formula & case & theory & remark & ε_vert(+2→+1) − E_V(Si) [eV] & reorganization energy in the final charge state, q = +2 → +1 [eV] & ε_vert(+1→+2) − E_V(Si) [eV] & reorganization energy in the final charge state, q = +1 → +2 [eV] & 1D configuration coordinate offset ΔQ, charge states +2/+1 [amu^½ Å] \\
\hline
Hf-for-Si substitution near the HfO2/Si(001) interface & 1.3 Å into the Si from interface 2, the lower (001) face of Si against HfO2, at a site bonded to 4 Si & DFT-HSE06 & one site in one model; a metastable level; includes a wider rearrangement of the stack; not converged with the cell's size; its depth differs with its charge; includes rebonding & 1.35 & 0.21 & 0.59 & 0.54 & 6.4 \\